First-principles data

GaO3Ru [#14] was studied in r2SCAN meta-GGA, where its cell volume per atom equals 10.1 A^3/atom. Si2Y5 [#12] (non-spin-polarized) was studied in r2SCAN meta-GGA, where its crystal density equals 4.38 g/cm3, its E_coh equals 4.81 eV per atom and its density of states at the Fermi level equals 0.678 per eV per atom. Ag2Cu3O6 [#12] was studied in r2SCAN meta-GGA, where its cell volume per atom equals 11.9 A^3/atom. Within r2SCAN+U, CuCo3O4 [C2/m] is found to have a crystal density of 5.45 g/cm3 and an energy relative to the most stable decomposition products of 108 meV/atom. Experiment gives CuNi2S4 (Fd-3m) a density of 4.76 g/cm³ (fletcherite). Within r2SCAN meta-GGA, CuNi2S4 [#227] is found to have a crystal density of 4.72 g/cm3, an energy relative to the most stable decomposition products of -12 meV/atom, an E_coh of 4.01 eV per atom and a density of states at the Fermi level of 0.41 per eV per atom. Within HSE06 hybrid DFT, AsCsMn [#129] is found to have a computed energy gap of 1.63 eV. Within r2SCAN+rVV10, CoGa2Te6V [#166] is found to have a max. atomic moment of 2.36 μB, a volume magnetization μ0M of 0.00 T, a magnitude of the spin polarization at the Fermi level of 0.00 % and an E(lowest non-FM order) − E(FM) of -27.1 meV per magnetic atom. Within HSE06 hybrid DFT, BCa2HN2 [#62] is found to have a computed energy gap of 4.23 eV. Within r2SCAN meta-GGA, the (0001) surface of TiBe3O [P3] is found to have a surface energy γ of 1.83 J/m². Sc2W [#147] was studied in r2SCAN meta-GGA, where its formation energy per atom equals 0.09 eV per atom. Within r2SCAN meta-GGA, Al2LaO6Pr [#121] is found to have a crystal density of 6.60 g/cm3 and an energy relative to the most stable decomposition products of 1 meV/atom. Within r2SCAN meta-GGA, Al2O5Ta [#1] is found to have a formation energy per atom of -3.10 eV per atom.